Simulation summary

Task: estimate the transition-state theory on optB88-vdW//r²SCAN+rVV10 result for bis(cyclopentadienyl)ruthenium adsorbed on a full inhibitor layer of acetylacetone (enol) (bound by Hacac + NH2* → C5H7O2* + NH3; 3.4 per nm²) on amorphous Si3N4 with 4.3 NH2 and 4.3 NH per nm² (1.16 nm² cell) (remark: not checked against measurements; one patch of a glass that a learned potential made; the slab has a lower form; with estimated vibrations).
Answer: Arrhenius E_a for molecular desorption at 250 °C 0.66 eV, decadic logarithm of the molecular desorption rate constant in s⁻¹ at 150 °C 8.4, decadic logarithm of the molecular desorption rate constant in s⁻¹ at 250 °C 9.9 and decadic logarithm of the molecular desorption rate constant in s⁻¹ at 350 °C 10.9

Task: estimate the ωB97M(2)//PBE0-D3(BJ) result for the gas-phase reaction Al(OEt)3 + NH3 → Al(NH2)(OEt)2 + EtOH (remark: not checked against measurements; the saddle lies below the separated products; the reactants first form a complex; the barrier from the reactants' complex may be much higher).
Answer: H_TS − ΣH(separated reactants) at 298 K, one step -32.2 kJ/mol

Task: estimate the r²SCAN-D4//ωB97X-D3(BJ) result for gaseous MoO2(NMe2)⁻ (singlet, anion of: (dimethylamido)dioxomolybdenum).
Answer: electronic energy difference (triplet minus singlet) 0.26 eV

Task: estimate the ωB97M-V on a saddle from the learned potential OrbMol-v2 result for the gas-phase formation of Rh(CH3)(CO)4 and AlH(CH3)2 from RhH(CO)4 and Al(CH3)3 via ligand exchange (remark: not checked against measurements; DFT didn't confirm this saddle).
Answer: singlet transition-state energy without ZPE relative to the free reactants 165.9 kJ/mol

Q: What does r²SCAN + defect scattering theory give for a substitutional B atom (B_Nb) in Nb in Im-3m?
A: The Δρ_0/c in the dilute limit is 5.71 μΩ cm per at.%.

Q: What does optB88-vdW//PBE0-D3(BJ) give for the gas-phase reaction NiCp(NO) → NiCp + NO (remark: not checked against measurements)?
A: The enthalpy change for the reaction at 298 K is 392.8 kJ/mol.

Task: estimate the ωB97M-V//ωB97X-D3(BJ) result for gaseous Hf(OH)3 (name: trihydroxohafnium).
Answer: contribution of hafnium 5d atomic orbitals to the molecular orbital that loses an electron on vertical ionization 52 %, contribution of hafnium 6s atomic orbitals to the molecular orbital that loses an electron on vertical ionization 42 %, ionized-orbital character not attributable to occupied free-atom shells (vertical ionization) 5 % and root-mean-square orbital radius r_rms of the electron removed by vertical ionization 1.7 Å

Task: estimate the r²SCAN+rVV10 result for the reaction [C7H5O]* + MoCl5 → Cl* + [C7H5O]MoCl4* at a full inhibitor layer of benzaldehyde (bound by benzaldehyde → C7H5O* + ½ H2; 2.0 per nm²) on bare W(110) (1.48 nm² cell).
Answer: reacting Mo-O distance at the transition state 2.21 Å, reacting Mo-Cl distance at the transition state 2.37 Å and reacting Cl-W distance at the transition state 3.72 Å

Q: What does HSE06 ΔSCF on r²SCAN geometries give for W in an interstitial position (W_i) in 4H-SiC (4H polytype, charge +2, atom: Si with 3 C at 1.76 to 1.92 Å and 1 W at 2.24 Å, 2.2 Å from the defect) (remark: such values missed their lab check; the frozen core may make Si's shifts 10 to 20% too large)?
A: The ΔE_B(Si 2p) relative to the same site in the perfect lattice is 1.12 eV and the Si 2p core-level binding energy shift relative to the average over Si sites in the perfect crystal is 1.14 eV.

Q: What does LDA give for the polar Pca2₁ phase of HfO2 with 12.5 cat.% La and 12.5 cat.% Ta (zero stress, single Hf24La4Ta4O64 SQS, homogeneous polarization switching via Pbcm, O ions crossing the cation planes) (remark: the same calculation in r2SCAN+rVV10 missed its lab check; the polar phase is strongly distorted; real films switch at far lower fields)?
A: The forward-switching intrinsic E_c, from the steepest gradient of the energy–polarization path is 17.8 MV/cm and the intrinsic E_c from the steepest slope of the path (backward) is 17.7 MV/cm.

Q: What does harmonic transition-state theory on RPBE//rev-vdW-DF2 give for CHC* → CH* + C* on Al-terminated Al3Ti(110) (remark: the saddle has no imaginary mode on a rigid slab)?
A: The log10(k_1/s⁻¹), forward step, T = 200 °C is 3.6, the log10(k_1/s⁻¹), forward step, T = 300 °C is 5.3, the log10(k_1/s⁻¹), forward step, T = 400 °C is 6.4 and the log10 of the reverse reaction rate per site in s⁻¹ at unit coverages and 300 °C is 9.3.

Task: estimate the HSE06-D3(BJ)//r²SCAN+rVV10 result for the reaction O-H* + Ru(PhEt)(Et-chd) → O-Ru(PhEt)(Et-chd·H)* (Ru(PhEt)(Et-chd) = (1-ethyl-1,4-cyclohexadiene)(ethylbenzene)ruthenium) at a full inhibitor layer of butylphosphonic acid (bound by BuPO3H2 + OH* → PC4H10O3* + H2O; 3.4 per nm²) on amorphous SiO2 with 4.1 OH per nm² (1.45 nm² cell) (remark: not checked against measurements; a structure isn't fully relaxed; from a constrained structure, not a true saddle; one patch of a glass that a learned potential made; the slab has a lower form).
Answer: apparent barrier (transition state vs. separated reactants) 5.82 eV, barrier height measured from the adsorbed state 6.79 eV and transition-state destabilization by the inhibitor (positive if raised), inhibited minus uninhibited surface at their respective best sites 6.63 eV

Q: What does ωB97M-V//ωB97X-D3(BJ) give for gaseous GeF4 (name: germanium tetrafluoride)?
A: The cation relaxation energy (E_relaxed − E_neutral geometry) is -1.03 eV and the anion relaxation energy (E_relaxed − E_neutral geometry) is -1.25 eV.

Q: What does r²SCAN+rVV10 give for one HF molecule in a-Si:H supercell of composition H12Si108 (hydrogen atomic fraction 10%) (diffusion bottleneck of a single cell, 10-atom Si ring, center 2.02 Å from the nearest atom of the guest-free host, shortest contact d(H–Si) = 2.22 Å) (remark: not checked against measurements; a learned potential made the glass; bonds of the glass change; for the intact gas, which may also react with the glass; another electronic state may be lower; one of the path's saddles is unconfirmed, so the barrier may be too low)?
A: The bottleneck energy of the easiest permeation path through the glass, relative to the permeant in vacuum is 2.32 eV, the diffusion energy barrier ΔE_diff (top of the easiest pathway through the glass, with the lowest-energy site as zero) is 2.68 eV and the ZPE correction to the activation energy of permeation is 0.00 eV.

Task: estimate the DD-r²SCAN result for a substitutional Nb atom (Nb_Si) in Si (total spin moment of 0 μB in the +1 charge state and 1 μB in the 0 charge state) (remark: other motions may carry the capture; one vibration describes it poorly; such barriers missed their lab check, and real ones can be far lower).
Answer: Marcus-theory energy barrier to electron capture, initial charge +1 0.20 eV

Task: estimate the r²SCAN result for ZrO2:Bi (6.25 cat%) in the monoclinic P21/c phase with compensating V_O on 1.56% of sites (cell and ions relaxed to zero stress, single Zr30Bi2O63 SQS cell) (remark: not checked against measurements).
Answer: short lattice constant of the pseudocubic cell 5.167 Å, second-longest pseudocubic lattice parameter 5.263 Å and longest pseudocubic lattice parameter 5.341 Å

Task: estimate the r²SCAN+rVV10 result for indium-doped wurtzite Al0.83Sc0.17N (12.5% of cation sites) (cell and ions relaxed to zero stress, single Al34Sc8In6N48 SQS cell).
Answer: mean Al charge state from Bader partitioning, positive for electron loss 2.49 e, mean In charge state from Bader partitioning, positive for electron loss 1.54 e, mean Sc charge state from Bader partitioning, positive for electron loss 1.89 e and mean N charge state from Bader partitioning, positive for electron loss -2.27 e

Q: What does rev-vdW-DF2 give for O* on Ru(0001) with 2.9 pre-adsorbed C2H5* per nm² (supercell area of 1.02 nm²) (remark: this method missed its lab check on clean surfaces; the search may have missed a lower arrangement of the layer)?
A: The formation energy with H2O(g) and H2(g) as reference states is -0.60 eV and the change in E_ads with respect to the pristine surface (positive = less strongly bound) is 0.04 eV.

Q: What does r²SCAN+rVV10 give for SiH3(NiPr2) on AlN(0001) with 75% of top Al sites capped by NH2 and 25% by NH3 (molecularly adsorbed at 1.00 per nm²) (remark: the slab has an unscreened polarization field)?
A: The net Bader charge of the adsorbate is -0.01 e and the change in vacuum level on adsorption is 0.43 eV.

Q: What does r²SCAN give for a Zn atom (with a share of the trapped electrons; neighbours O at 1.99, 2.13 and 2.22 Å; nearest metal Zn at 2.51 Å; 2.69 Å from the defect) at interstitial H (charge -1; as a hydroxyl; nearest metals Zn at 2.5 Å, Zn at 2.6 Å, Zn at 2.7 Å, Ga at 2.8 Å and Ga at 2.8 Å) in amorphous In-Ga-Zn-O (In:Ga:Zn = 1:3:6) (remark: a learned potential made the glass; metals trap two of the electrons, and in HSE06 such forms are almost never as stable as charge +1)?
A: The increase in s-electron count within the atomic sphere relative to the same atom without the defect is 0.05.

Task: estimate the r²SCAN result for an interstitial O2 in amorphous InGaZnO_x (In:Ga:Zn = 3:1:2) (charge 0, as a triplet O2 molecule, with O bonded to In at 2.59 Å, and O bonded to no metal) (remark: a learned potential made the glass).
Answer: bond length d(O-O) 1.213 Å, highest defect-mode frequency in the harmonic, fixed-host approximation 1503 cm-1 and Bader charge averaged over those O atoms -0.08 e

Task: estimate the r²SCAN-D4//ωB97X-D3(BJ) result for the product complex of the gas-phase ligand exchange TiCpCl3 + BH3 → TiHCpCl2 + BH2Cl (spin multiplicity 1) (remark: not checked against measurements).
Answer: enthalpy at 298 K with respect to the infinitely separated reactants -69.2 kJ/mol

Task: estimate the transition-state theory on r²SCAN+rVV10 result for butanethiol adsorbed on amorphous HfO2 with 6.7 OH per 100 Å² of surface (1.19 nm² periodic slab, gas held at 10 Pa) (remark: not checked against measurements; one patch of a glass that a learned potential made).
Answer: base-10 logarithm of the equilibrium fractional coverage of the intact adsorbate at 250 °C, without reactions -3.9

Task: estimate the LC-ωPBE result for a near-interface Ga dangling bond with three N back-bonds at SiO2/GaN(1-100) (0.7 Å into the GaN from interface 1, total charge 0, reaction: Ga• + H2 → Ga-H + H) (remark: one path at one site in one model; the end was held apart, and is no minimum; a doubtful saddle; no saddle lies above both ends; not checked against measurements).
Answer: reverse barrier 0.00 eV

Q: What does optB86b-vdW on r²SCAN geometries give for Ru in solid solution in TiC in Fm-3m (chemical potentials bounded by the elemental phases or spontaneous vacancy formation, competing compounds not considered) (remark: the same calculation in r2SCAN missed its lab check; this route is in doubt)?
A: The equilibrium E_a for Ti-vacancy-assisted diffusion from the ground-state site, Ti-rich is 9.58 eV and the activation energy for Ti-vacancy-mediated diffusion at equilibrium under C-rich conditions, referenced to the most stable site is 8.72 eV.

Q: What does ωB97M-V//ωB97X-D3(BJ) give for the gas-phase formation of RhH(CO)2 and SiH3SiH2Cl from RhCl(CO)2 and Si2H6 via ligand exchange (remark: not checked against measurements; one step's saddle wasn't found in DFT)?
A: The relative enthalpy ΔH of the singlet TS in step 2 of 2 at 298 K (separated reactants as zero) is -57.9 kJ/mol.

Q: What does r²SCAN give for interstitial H in amorphous In-Ga-Zn oxide (In:Ga:Zn = 1:1:2) (charge +1, as a hydroxyl whose O is bonded to Ga at 1.87 Å, Zn at 1.93 Å, with the next O 1.61 Å from H) (remark: a learned potential made the glass; this method's wavenumbers just missed their lab check)?
A: The ν_O-H (harmonic) is 2800 cm-1, the O-H bond length is 1.012 Å and the H Bader charge is 0.63 e.

Q: What does a collision-limit estimate on ωB97M-V//PBE0-D3(BJ) give for the gas-phase reaction V(NtBu)H3 → V(NtBu)H2 + H (remark: not checked against measurements)?
A: The log10 of an upper bound on the high-pressure rate constant in s⁻¹ at 200 °C is -6.9, the log10 of an upper bound on the high-pressure rate constant in s⁻¹ at 300 °C is -2.7 and the log10 of an upper bound on the high-pressure rate constant in s⁻¹ at 400 °C is 0.3.

Task: estimate the GGA-PBEsol result for interstitial O in a stack of orthorhombic Hf0.5Zr0.5O2 between W(001) electrodes with 6.0 more O per nm² (site: outer electrode plane at interface 2, sheet concentration: 7.5×10¹³/cm²) (remark: one site in one model).
Answer: atoms-in-molecules (AIM) net charge on the oxygen atom -1.20 e

Task: estimate the r²SCAN+rVV10 result for wurtzite GaN with B on 20.8% of the cation sites (stress-free, one quasi-random Ga38B10N48 cell) (remark: not checked against measurements).
Answer: longitudinal wave velocity along the c axis at constant electric displacement 8.40 km s⁻¹

Q: What does optB88-vdW//rev-vdW-DF2 give for loss of one H atom from adsorbed CH3CH(CH3)NCHC to the surface, forming CH3C(CH3)NCHC* and H*, on Si-terminated CoSi2(111) (remark: not checked against measurements)?
A: The ΔE_r (each adsorbed species calculated separately) is 0.46 eV.

Q: What does HSE06-D3(BJ)//r²SCAN+rVV10 give for the etch reaction 1/2 Y2O3(s) + 3 H(Me2amd)(g) → Y(Me2amd)3(g) + 1.5 H2O(g) (Me2amd = N,N'-dimethylacetamidinate) of bulk crystalline Y2O3 in Ia-3 (remark: only r2SCAN+rVV10 has a lab check's verdict)?
A: The ΔE_rxn per atom removed (overall reaction) is 2.19 eV.